Simulation summary

r²SCAN+rVV10 run on (10-14) InSSc2 surface (R-3m) finished: electron work function = 3.46 eV
HSE06 hybrid DFT run on Cs2PtI4 (P4/mmm) finished: calculated smallest direct band-gap energy Eg,dir = 2.54 eV
r2SCAN meta-GGA run on (101) Br8GaTa surface (Cmcm) finished: γ_surf = 0.03 J/m2
r²SCAN+U+rVV10 run on Ca2O6 (C2/m) finished: atomic volume = 13.2 Å3/atom
HSE06 hybrid DFT run on CdGa4O7 (C2/c) finished: formation enthalpy = -1.83 eV/atom
r2SCAN meta-GGA run on Ba4HfO6 (R-3c) finished: magnetic moment per atom = 0.00 Bohr magnetons per atom
r2SCAN meta-GGA run on AlRb6Sb3 (P21/m) finished: bulk elastic modulus = 14 GPa
r2SCAN meta-GGA run on AsGd4Se3 (I4/mmm) finished: MFP below which phonons contribute 50% of κ_lat at 300 K (r²SCAN, BTE) = 343.0 nm, four-phonon scattering fraction for heat-carrying modes at 300 K from the Boltzmann transport equation with r2SCAN = 13.5 %
r²SCAN+rVV10 run on Y3CBi (Pm-3m) finished: crystal density = 6.89 g/cm3, formation energy ΔEcp relative to the most competing phases = 18 meV/atom, E_coh = 5.37 eV/atom, D(EF) = 0.57 per eV per atom
r2SCAN meta-GGA run on rutile-type palladium difluoride (P42/mnm) finished: maximum atomic magnetic moment μ_max = 1.33 μB, magnetization = 0.00 T, energy of the lowest non-ferromagnetic order relative to the ferromagnetic state = -121 meV per magnetic atom
r2SCAN meta-GGA run on P4Ru6Ti (P-6m2) finished: calculated band gap Eg = 0.00 eV
a thermal average over PBEsol's bands (fitted to HSE06's) run on ilmenite CdSnO3 (R-3), carriers: holes finished: conductivity effective mass of holes from the HSE06 band structure = 3.509 m_e